Simulation summary

[r2SCAN+rVV10 on r2SCAN geometries] an extra Ga atom in porous organosilicate glass (SiCOH) with two methyl groups to three Si, Fermi level at mid-gap (remark: not checked against measurements; the glass is a bond-switching model): preferred charge state = 1 e
[DD-r2SCAN] β-trisilicon tetranitride, Pt at an interstitial site, net spin 1 μB at charge -1 and 0 μB at charge -2 (remark: one charge is never the lowest (negative U)): (1-/2-) double acceptor level above the valence band = 4.69 eV, (1-/2-) double acceptor level below the conduction band = 2.26 eV
[ωB97M-V/C-PCM//B3LYP-D4] the aqueous cleavage of the In-P bond of In(OH)2(H2O)-PH2 (a cluster model of InP) by water, 2 further explicit waters, in pure water, hydrolysis (remark: this method missed its lab check; includes the metal's uptake of water; the metal may hold too few waters): G_rel of the reactant complex (RC) at 25 °C, with the infinitely separated reactants set to zero = -13.8 kJ/mol, relative Gibbs free energy of transition state 1 (H transfer, 25 °C, separated reactants = 0) = 84.5 kJ/mol, Gibbs free energy of the intermediate (bond intact, no new ligand other than water on the metal) relative to the separated reactants at 25 °C = 21.6 kJ/mol, Gibbs free energy change ΔG on going from the separated reactants to the second TS (In–P scission) at 25 °C = 36.5 kJ/mol, relative Gibbs energy of the post-reaction complex (25 °C, separated reactants as zero) = 40.5 kJ/mol
[transition-state theory on optB88-vdW//r2SCAN+rVV10] Cu2O(100) with 5.6 bridging OH per nm² (a model of copper's native oxide), reaction Ru(EtCp)2 → C14H17Ru* + H* (by C-H scission; Ru(EtCp)2 = bis(ethylcyclopentadienyl)ruthenium) at a full inhibitor layer of acetic acid (bound by AcOH + OH* → C2H3O2* + H2O; 5.6 per nm²), 1.43 nm² cell, gas at 10 Pa (remark: not checked against measurements; a higher saddle may lie on the way; other bonds change too; with estimated vibrations): Arrhenius activation energy of the surface reaction starting from the adsorbed state at 250 °C = 2.97 eV, base-10 logarithm of the unimolecular rate constant from the adsorbed state in s⁻¹ at 250 °C = -14.6, decadic logarithm of the reverse reaction rate constant, k in s⁻¹, at 250 °C = 6.9, log10(r_fwd / s⁻¹) per site at 250 °C, reverse reaction neglected = -22.0